Computed values

DFT (PBEsol) predicts that La2TiGaO6 [P4/mmm] (at 10 GPa) has a total magnetic moment per atom of 0.07 μ_B/atom.

TPSS predicts that InGa<sub>3</sub>As<sub>4</sub> [P3m1] has a calculated bandgap energy of 0.00 eV. When In0.25Ga0.75As (alloy, F-43m) is measured, the band gap is 1.18 eV (film, strained on GaAs, optical measurement).

DFT (PBEsol) gives Zn<sub>6</sub>SeS<sub>2</sub>Te<sub>3</sub> [P31m] ((0001) plane strained biaxially by -1.6%) a strain component in the direction normal to (0001) of 0.939 %.

HSE06 hybrid DFT gives Sb2Te3 [R-3m] (at 2 GPa) a calculated bandgap energy of 0.00 eV. Experiment gives Sb2Te3 (R-3m) at ambient pressure a band gap of 0.3 eV (300 K).